Computed values

clean Ge(100)-p(2×2) with buckled dimers, Si atom (in C4H12NSi; bonded to 2 H and N, and to Ge of the surface) of the adsorbed product of the step SiH2(NEt2)2 → SiH2(NEt2)* + NEt2*, adsorbed at a surface density of 0.78 × 10¹⁴ per cm²; r2SCAN on r2SCAN+rVV10 geometries (remark: the product may have lower forms); Bader charge of Si (ground state): 2.29 e; Bader charge of Si (with the core hole, counting its charge): 1.50 e; adsorbate's gain of Bader electrons with the core hole (which overstates the charge transfer): 0.73
bare β-Si3N4(0001), surface Si atom (bonded to 3 N, and to C of the adsorbate; 0.2 Å below the adsorbate-free surface's top heavy atom) beside intact adsorbed Ru(EtCp)2, coverage 0.67 per nm²; r2SCAN on r2SCAN+rVV10 geometries (remark: the surface is metastable, as it has a lower form; partly dissociated, with a bond stretched by over 18%); Bader charge of Si (ground state): 2.98 e; Bader charge of Si (with the core hole, counting its charge): 2.63 e
clean Si(100)-p(2×2) with buckled dimers, surface Si atom (bonded to 3 Si, and to Si of the adsorbate; 0.4 Å below the adsorbate-free surface's top heavy atom) beside reacted SiH2(NEt2)2 (split into C4H12NSi (on Si) and C4H10N (on Si)), adsorbed at a surface density of 0.42 × 10¹⁴ per cm²; r2SCAN on r2SCAN+rVV10 geometries (remark: other products may be lower); Bader charge of Si (ground state): 0.01 e; Bader charge of Si (with the core hole, counting its charge): -1.49 e
4H-CSi, Sc_Si–V_C complex, 4H host, complex of charge +1 spanning the C site (4 Si atoms 1.88–1.90 Å away) and the Si site (4 C atoms 1.88–1.89 Å away); r2SCAN (remark: the vacancy's electrons may be shared out unevenly); Bader charge of Si (mean over 3 atoms 2.4 Å from the defect's centre): 2.13 e; Bader charge of C (mean over 3 atoms 2.6 Å from the defect's centre): -2.60 e; Bader charge of C (one atom 2.8 Å from the defect's centre): -2.67 e; Bader charge of C (one atom 3.1 Å from the defect's centre): -2.69 e; Bader charge of C (mean over 3 atoms 3.2 Å from the defect's centre): -2.69 e; Bader charge of Si (mean over 2 atoms 3.3 Å from the defect's centre): 2.74 e
fluorine-terminated m-HfO2(001) with a bridging F density of 7.6 nm⁻², Si atom (bonded to 4 H) of intact adsorbed SiH4, adsorbed at a surface density of 0.95 × 10¹⁴ per cm²; r2SCAN on r2SCAN+rVV10 geometries (remark: one of several forms of this termination; the surface is metastable, as it has a lower form); Bader charge of Si (ground state): 2.60 e; Bader charge of Si (with the core hole, counting its charge): 1.77 e; adsorbate's gain of Bader electrons with the core hole (which overstates the charge transfer): 0.12
Si0.5Ge0.5(100) with all dimers as OH–Si–Ge–H, alternating in orientation along the row, surface Si atom (bonded to O and 2 Ge, and to 2 O of the adsorbate; 0.8 Å below the adsorbate-free surface's top heavy atom) beside intact adsorbed RuO4, adsorbed at a surface density of 0.82 × 10¹⁴ per cm²; r2SCAN on r2SCAN+rVV10 geometries (remark: one random arrangement of the alloy; at best metastable, as a reacted form is lower; a bond of the surface opens); Bader charge of Si (ground state): 2.17 e; Bader charge of Si (with the core hole, counting its charge): 1.73 e